Formula & Symmetry & System & Theory & Remark & Result \\
\hline
In-Ga-Zn oxide (amorphous, 1:1:4 metal atomic ratio) & - & In atom (bonded to 5 O; to 6 O without the defect; 2.29 Å from the defect) at an O vacancy (charge 0; the missing O was bonded to 1 In and 3 Zn; nearest metals Zn at 1.5 Å, Zn at 1.7 Å, Zn at 1.8 Å, In at 2.3 Å and Zn at 3.3 Å) & HSE06 on r²SCAN geometries & such values missed their lab check, which had only other elements; a learned potential made the glass & quadrupole coupling C_Q of ¹¹⁵In -413 MHz \\
gas-phase reaction SeH(iPr) → SeH2 + propene & - & - & CCSD(T)//PBE0-D3(BJ) & not checked against measurements & reaction enthalpy at 298 K 81.3 kJ/mol \\
SiO$_2$ & P3$_1$21, #152 & low-quartz structure, stretched by the same strain along both in-plane axes of (10-10), thickness free to change & RPBE & not checked against measurements; the crystal gives way abruptly & ideal biaxial strength (first peak of the true stress) 29.3 GPa; engineering biaxial strain at the peak stress 18.5 % \\
Pt2Si & I4/mmm & jump of one host Pt atom into a neighboring Pt vacancy, 2.98 Å jump with fractional vector 0, 0, -0.5 & r2SCAN meta-GGA & not checked against measurements; the jump passes through an intermediate minimum & energy barrier 1.80 eV \\
the reaction AlH2(N(CH3)3)* → AlH(N(CH3)3)* + H* on Ir(111) & - & - & harmonic transition-state theory on rev-vdW-DF2 & this method missed its lab check on barriers & log10 of the forward rate constant in s⁻¹ (200 °C) 12.3; log10 of the forward rate constant in s⁻¹ (300 °C) 12.5; log10 of the forward rate constant in s⁻¹ (400 °C) 12.6 \\
the gas-phase dissociative ionization e⁻ + HfOBr2 → HfOBr + Br⁺ + 2 e⁻ & - & - & ωB97M-V//ωB97X-D3(BJ) & not checked against measurements & thermochemical threshold energy at 0 K 16.04 eV \\
bare Ru(0001) versus amorphous Si3N4 with 4.3 NH2 and 4.3 NH per nm² & - & initial uptake of bis(ethylcyclopentadienyl)ruthenium after the inhibitor diethyl disulfide (100 Pa; a full layer wherever it stays), precursor at 10 Pa & transition-state theory on optB88-vdW//r²SCAN+rVV10 (no better than guessing on published processes) & r2SCAN+rVV10 missed its lab check on sticking probabilities; first steps on ideal surfaces, not a film's selectivity; one patch of a glass that a learned potential made; the slab has a lower form; this approach missed its lab check on selectivity; uptake on Ru(0001) is rough; uptake on Si3N4 is rough & log10 of the uptake rate on Ru(0001) over that on Si3N4 (150 °C) 15.3; log10 of the uptake rate on Ru(0001) over that on Si3N4 (250 °C) 12.4; log10 of the uptake rate on Ru(0001) over that on Si3N4 (350 °C) 10.4 \\
pristine (0001) facet of α-phase Al$_2$O$_3$ & - & Si atom (in SiH3; bonded to 3 H, and to O of the surface) of reacted SiH4 (split into SiH3 (on Al and O) and H (on Al)), coverage 0.73 × 10¹⁴ cm⁻² & HSE06 ΔSCF on r²SCAN+rVV10 geometries & its lab check passed, but had no case like this; other products may be lower & core-level Si 2p3/2 binding energy (from the vacuum level of the adsorbate-free surface, calibrated to one measured line) 107.13 eV \\
hydroxylated anatase TiO$_2$(001) at a terminal OH coverage of 4.7 nm⁻² & - & C atom (in C6H15O3Ti; bonded to 3 H and C; one of 4 alike) of the adsorbed product of the step O-Ti(OiPr)3* + H2O → O-Ti(OH)(OiPr)2* + iPrOH (earlier: Ti(OiPr)4 binds at O-H and loses OiPr as iPrOH), coverage 0.78 × 10¹⁴ cm⁻² & r²SCAN+rVV10 & the real surface's full reconstruction is left out; the product may have lower forms & bond length C-H 1.09 Å; bond length C-C 1.52 Å; height above the adsorbate-free surface's top heavy atom 2.7 Å \\
gas-phase dissociative electron attachment e⁻ + MoCp(CO)(NO) → MoCp(CO)⁻ + NO & - & - & B2GP-PLYP-D3(BJ)//ωB97X-D3(BJ) & not checked against measurements; a ground state's spin is unsure & thermochemical threshold energy at 0 K 3.26 eV \\
gallium zinc oxide (amorphous, 1 Ga per 5 Zn) & - & 10 O atoms (those within 4 Å of the defect) at interstitial H (charge -1; as H on metal; nearest metals Zn at 1.6 Å, Zn at 1.8 Å, Zn at 1.9 Å, Zn at 3.3 Å and Zn at 3.4 Å) & r2SCAN meta-GGA & not checked against measurements; a learned potential made the glass; usually not the lowest form at this charge; without the cell's charged background, about 0.2 eV higher per unit of positive charge & mean initial-state O 1s binding-energy shift (relative to the same atoms without the defect) -0.21 eV \\
aqueous-phase reaction between H$_2$O$_2$ and Si(OH)$_2$(GeH$_3$)$_2$ forming H$_2$O and Si(OH)$_2$(GeH$_3$)(OGeH$_3$) & - & 1 mol dm⁻³ in pure water, undissociated forms, no explicit solvent & ωB97M-V/C-PCM//B3LYP-D4 & checked against only a few measurements & Gibbs energy of reaction at 25 °C -467.3 kJ/mol \\
gaseous In(PH3)⁻ & - & triplet, anion of: (phosphine)indium & PBE0-D3(BJ)//ωB97X-D3(BJ) & the singlet is spin-contaminated, so the true gap is probably about twice this & electronic energy of the singlet relative to the triplet 0.14 eV \\
SrTiO$_3$ (perovskite, 8 f.u. cell, 6 Ca in place of Sr) & - & SQS, no configurational averaging, zero stress, space group: P42mc & r²SCAN+rVV10 & not checked against measurements & effective coordination number of Sr 10.2; largest displacement of Sr from its ideal site 0.18 Å; mean bond length of Ti 1.941 Å; shortest bond of Ti 1.841 Å; effective coordination number of Ti 5.7; largest displacement of Ti from its ideal site 0.14 Å \\
CH$_3$NH$_2$* dissociation into CH$_3$* and NH$_2$* on Mo(321) & - & - & RPBE//rev-vdW-DF2 & not checked against measurements & reaction energy (each species adsorbed separately) -1.66 eV \\
extra H atom at an interstitial site near the amorphous Al$_2$O$_3$/amorphous InGaZn$_4$O$_7$ interface & - & 6.9 Å from interface 2 in a-InGaZn$_4$O$_7$, bonded to 1 O for q = +1 and to 1 In + 1 Zn for q = -1, E$_F$ at the VBM of a-InGaZn$_4$O$_7$, relative to H$_2$ molecules & HISS & one site in one model; includes a wider rearrangement of the stack; not checked against measurements & formation energy (charge +1) -3.71 eV \\